| compound | space group | functional | ΔE<sub>f</sub> [eV/atom] | measured |
|---|---|---|---|---|
| HfSnO4 | Pnc2 | HSE06 | -2.6 | - |
| Li<sub>2</sub>TlAs | R3m | r2SCAN | -0.5 | - |
| double perovskite Sr<sub>2</sub>ZnTeO<sub>6</sub> | I4/m | HSE06 | -2.1 | - |
| ScMgCu<sub>4</sub> | F-43m | PBE | -0.2 | - |
| SiH2 | C2/m | r2SCAN+rVV10 | 0.0 | - |
| CaPbO<sub>2</sub> | P4/nmm | r2SCAN | -2.1 | - |
| InTaSeS | P3m1 | r2SCAN | -0.9 | - |
| CuScSe<sub>2</sub> | P3m1 | HSE06+D3 | -1.3 | - |
| Ni<sub>4</sub>PtGaAs | P4/mmm | PBEsol | -0.4 | - |
| Th<sub>4</sub>In<sub>3</sub> | I-43d | r2SCAN | -0.2 | - |
| Y2Cu2I | P-6m2 | r2SCAN | -0.6 | - |
| monoclinic NiP2 | C2/c | r2SCAN | -0.4 | formation enthalpy = -40 kcal/mol (298 K) |
| ThCu<sub>2</sub> | P6/mmm | r2SCAN | -0.2 | - |
| Hf2SbTe | P-6m2 | rev-vdW-DF2 | -0.5 | - |
| ThWO4(TeO3) | P21/c | r2SCAN | -2.5 | - |
| LiFe2P2 | I4/mmm | PBEsol | -0.7 | - |